Computed values

r2SCAN run on half-Heusler BiPtLa, neutral B in an interstitial position, simulation box of 24 atoms finished: net μ_spin per cell = 1.063 μB, maximum site-projected spin moment = 0.324 μB
PBEsol run on Ti2MnCdO6 [#7], Al-for-Cd substitution, 1 of 4 replaced (remark: not the ground state; doubtful: the moment doesn't fit the electron count, so bands are partly filled on this k-mesh) finished: net μ_spin per cell = 19.6 μB, maximum site-projected spin moment = 3.920 μB